First-principles data

We ran DFT (PBEsol) on ScIn2N3 (space group #156) and found that its formation energy is -0.60 eV/atom.
When ZrCd (space group #129) is calculated with DFT (r2SCAN), the lattice constant a is 3.114 Å and the lattice constant c is 9.003 Å. In the lab, it shows a = 3.124, c = 8.75 Å (B11).
When the (010) surface of Ru4Ni (space group Immm) (7.4 Å film) is calculated with r2SCAN+rVV10, the density of states within about 0.2 eV of the Fermi level is 1.291 states/eV per atom.
When the (010) surface of PbSn2Te3 (space group Immm) (15.9 Å film) is calculated with DFT (PBEsol), the ionization potential is 4.22 eV.
We ran HSEsol on the (100) face of BaPt2As2 (space group #139) (8.9 Å thin film) (remark: doubtful) and found that its density of states within about 0.2 eV of the Fermi level is 0.210 states/eV per atom.
We ran DFT (r2SCAN) on CoPd3Zn4 (space group #123) and found that its lattice constant a is 2.993 Å, its lattice constant c is 11.89 Å, its density is 9.974 g/cm³, its mean distance to the nearest neighbour is 2.564 Å and its mean distance from Co to its 8 nearest neighbours is 2.489 Å.
When Sr2SiGeH12 (space group R-3m) is calculated with PET-OMAD-S (machine-learned potential), the bulk modulus is 43 GPa.
We ran DFT (r2SCAN) on the (11-20) face of SrMgAuAg (space group #160) (14.0 Å thin film) and found that its density of states within about 0.2 eV of the Fermi level is 0.440 states/eV per atom.
We ran DFT (PBEsol) on Mg3Hf2ZrNi3 (space group Amm2) and found that its formation energy is -0.17 eV/atom.
We ran DFT (PBEsol) on SrMgC4 (space group #12) (remark: doubtful: the cell and its end members may not have kept one structure) and found that its energy of mixing from MgC2 and SrC2 in the C2/m structure is -1.330 meV/atom.
When a neutral Sn vacancy defect (site 2 of 8) in Sn8Si7C (space group #1) (relative to the pure elements, supercell of 32 atoms) is calculated with DFT (r2SCAN), the formation energy is 1.64 eV.
We ran revTPSS on P on the As site in SC16 gallium(III) arsenide (space group #205) (substitution level 1/16) (remark: doubtful: it includes the strain energy of another functional's geometry) and found that its substitution energy is -0.05 eV.
When Ca2Ni3O8 (space group C2/m) is calculated with BEEF-vdW (remark: doubtful: it includes the strain energy of another functional's geometry), the formation energy is -1.46 eV/atom.
When the neutral N interstitial in Sc4ZrCu (space group #123) (24-site supercell) is calculated with hybrid DFT (HSE06), the density of states within about 0.4 eV of the Fermi level is 0.766 states/eV per atom.
We ran DFT (r2SCAN) on Al on the Si site in Ba3Ga2Si2 (space group #12) (substitution level 1/10) and found that its lattice constant a is 6.650 Å, its lattice constant b is 19.90 Å, its lattice constant c is 4.289 Å, its mean distance from the doped site to its 2 nearest neighbours is 2.578 Å and its change in volume per atom is 1.294 %.
When RuAsSe (space group #14) is calculated with DFT (PBEsol), the calculated widest gap near the Fermi level is 0.701 eV and the calculated gap between filled and empty levels is 0.701 eV.